Computed values

HSE06 with independent particles predicts that Ba2AgF8 (space group Immm) has a constringence from HSE06 hybrid-functional bands of 11.2, a HSE06 high-frequency dielectric constant in the independent-particle approximation of 2.97 and a linear absorption coefficient at a wavelength of 193 nm from HSE06 hybrid-functional bands of 46.30 per μm.

HSE06 with independent particles predicts that AgMgF5 (space group Imma) has a constringence from HSE06 hybrid-functional bands of 13.4 and a HSE06 high-frequency dielectric constant in the independent-particle approximation of 2.46.